Simulation summary

| compound | symmetry | case | theory | remark | result | experiment |
|---|---|---|---|---|---|---|
| tetragonal YCuS2 | P-4m2 | - | HSE06+BSE | - | R(589 nm) 24.29 %; refractive index at 589 nm 2.943 | - |
| tetragonal Ag3Nb | P4/nmm | - | r2SCAN | - | R(589 nm) 66.54 %; refractive index at 589 nm 2.079; absorption index k at 589 nm 3.921; refractive index at 193 nm 1.040; absorption index k at 193 nm 1.770 | - |
| tetragonal MoCaO3 | I4/mcm | - | r2SCAN | - | R(589 nm) 72.81 %; refractive index at 589 nm 0.256; absorption index k at 589 nm 1.480; refractive index at 193 nm 1.591; absorption index k at 193 nm 0.390 | - |
| cotunnite HfO2 | - | +1% strain applied along the [010] axis | G0W0+BSE | - | R(589 nm) 15.98 %; refractive index at 589 nm 2.332 | unstrained HfO2 (phase not stated): refractive index 1.95 (infrared) |
| cubic Pb2TiCaO6 | F-43m | - | HSE06+BSE | - | R(589 nm) 18.70 %; refractive index at 589 nm 2.524 | - |
| CaFeBi2O6 | R3 | - | LAK | - | R(589 nm) 24.37 %; refractive index at 589 nm 2.872; absorption index k at 589 nm 0.445; refractive index at 193 nm 2.061; absorption index k at 193 nm 1.844 | - |
| monoclinic ZrYBa2O6 | C2/m | - | r2SCAN | - | R(589 nm) 5.780 %; refractive index at 589 nm 1.630; absorption index k at 589 nm 0.056; refractive index at 193 nm 2.665; absorption index k at 193 nm 0.871 | - |
| tetragonal PbPd5As | P4/mmm | - | TM | - | R(589 nm) 61.68 %; refractive index at 589 nm 2.674; absorption index k at 589 nm 3.797; refractive index at 193 nm 1.550; absorption index k at 193 nm 1.806 | - |
| BaSr3O8 | Pmm2 | +2.25% shear strain between [001] and [100] | r2SCAN | - | R(589 nm) 7.193 %; refractive index at 589 nm 1.733; absorption index k at 589 nm 0.000; refractive index at 193 nm 1.974; absorption index k at 193 nm 0.147 | - |
| GeCl3 | R-3 | at 1 GPa | GW (G0W0@HSE06) | doubtful: the result may owe much to the strain of another method's geometry | R(589 nm) 6.896 %; refractive index at 589 nm 1.712; refractive index at 193 nm 2.030; absorption index k at 193 nm 0.000 | - |
| monoclinic GaSb3S3Te3 | Pm | -1.5% strain applied along the [010] axis | r2SCAN+rVV10 | - | R(589 nm) 53.86 %; refractive index at 589 nm 4.618; refractive index at 193 nm 1.211; absorption index k at 193 nm 1.715 | - |
| antiperovskite AlYb3C | Pm-3m | - | r2SCAN | - | R(589 nm) 59.52 %; refractive index at 589 nm 1.045; absorption index k at 589 nm 2.478; refractive index at 193 nm 0.857; absorption index k at 193 nm 1.177 | - |